First-principles data

Formula & Space group & System & Theory & Remark & Result & expt. \\
\hline
Y$_3$ScIn$_2$N$_6$ & Pmmm & neutral nitrogen interstitial ($\mathrm{N_{i}}$), 24-atom cell, from the pure elements & PBEsol & - & formation energy 1.1 eV & - \\
Ga$_3$Al$_2$AsSb$_4$(010) surface & Cm & 4.3 Å film & PBEsol & - & ionization energy 5.0 eV & - \\
Mg$_3$Au(0001) surface & P6$_3$/mmc & 17.2 Å film & PBE & - & surface energy 0.9 J/m² & - \\
GaAlO$_3$(10$\bar{1}$1) surface & R$\bar{3}$ & 12.1 Å film & optB88-vdW & - & ionization energy 7.3 eV & - \\
InAlS$_3$ & R3c & - & PBE & - & electron effective mass 0.13 electron masses & - \\
ScHfCo$_2$(110) surface & Fm$\bar{3}$m & 4.4 Å film & PBE & - & work function 3.7 eV & - \\
PdPtSbSn & P3m1 & (11-20) surface, 8.2 Å film & PBEsol & - & surface energy 1.1 J/m² & - \\
ReMo3S8 & Imm2, No. 44 & Sb_S defect (site 2 of 4), doped with 6.25% antimony & r²SCAN+rVV10 & doubtful & density of states within about 0.4 eV of the Fermi level 0.142 states/eV per atom & - \\
skippenite (Bi$_2$Se$_2$Te) & - & two-dimensional crystal, 3 layers & r2SCAN & - & ionization energy 5.7 eV & - \\
HfSnS4 & P2/m & La substituting for Hf, under +1.5% of biaxial strain in the (100) plane ({0001} on the underlying hexagonal axes), 1 in 4 & optB88-vdW & - & substitution energy 1.1 eV & - \\
CaAg(001) surface & Cmcm & 13.7 Å film & r2SCAN & - & density of states within about 0.2 eV of the Fermi level 0.616 states/eV per atom & - \\
CuSe & F-43m & (110) surface, 5.7 Å film & PBEsol & - & work function 5.6 eV & - \\
In$_2$GaSc$_3$N$_6$ & P31m & - & PBE & - & formation energy -0.9 eV per atom & - \\
GeSnSSe(11$\bar{2}$0) surface & R3m & 6.0 Å film & r2SCAN & - & surface energy 0.3 J/m² & - \\
Li$_3$AsO$_4$ & Pmn2$_1$ & chlorine replacing oxygen ($\mathrm{Cl_{O}}$) (site 3 of 3), 1 in 16 & PBE & - & calculated widest gap near the Fermi level 2.570 eV; calculated gap between filled and empty levels 0.469 eV & - \\
InGa$_3$S$_4$ & P3m1 & germanium replacing gallium ($\mathrm{Ge_{Ga}}$) (site 3 of 3), 8.33% Ge & r²SCAN+D3(BJ) & - & calculated widest gap near the Fermi level 0.711 eV; calculated gap between filled and empty levels 0.000 eV & - \\
wurtzite ZnTe & P63mc & (11-20) surface, 8.6 Å film & PBEsol & - & electron affinity 3.2 eV & ZnTe (cubic, F-43m): electron affinity = 3.5 eV \\
ZnIr2B2 & #139 & - & MACE-MPA-0 (machine-learned potential) & - & formation energy -0.3 eV per atom & - \\
In4Al4P4Sb3As & R3m & Pb substituting for In (next to 3 P and 1 Sb), 1 in 8 & PET-OMat-S (machine-learned potential) & - & substitution energy 1.1 eV & - \\
PtAu & P4/mmm & - & RPBE & - & Drude plasma energy (mean over directions) 6.962 eV; Drude plasma energy (in the basal plane) 7.178 eV; Drude plasma energy (along c) 6.509 eV; resistivity times mean free path, ρλ (mean over directions) 7.798 10⁻¹⁶ Ω m²; resistivity times mean free path, ρλ (in the basal plane) 7.123 10⁻¹⁶ Ω m²; resistivity times mean free path, ρλ (along c) 9.621 10⁻¹⁶ Ω m² & - \\
Ti$_2$CN(11$\bar{2}$0) surface & R$\bar{3}$m & 6.0 Å film & LDA & - & surface energy 3.7 J/m² & - \\
AlSb & F-43m & (110) surface, 13.2 Å film & HSE06@PBE & - & calculated smallest direct gap 1.867 eV & bulk AlSb (zincblende, F-43m): smallest direct gap = 2.2 eV (300 K) \\
NaCl-type NaBr(001) surface & - & 14.8 Å film & PBEsol & - & surface energy 0.1 J/m² & surface energy = 0.178 J/m² ((001) face, extrapolated to 0 K, cleavage or contact angle) \\
Sb$_4$Se$_3$TeS$_2$ & Cm & - & r²SCAN+D4 & - & electron effective mass 0.57 electron masses & - \\